Computed values

Within r2SCAN meta-GGA, Y at the Σ3 (111)[1-10] symmetric tilt grain boundary in bcc Mo (one solute atom per 0.69 nm²) (remark: this method missed its lab check) is found to have an E_seg,min (from a bulk Mo substitutional site, negative if bound) of -1.33 eV.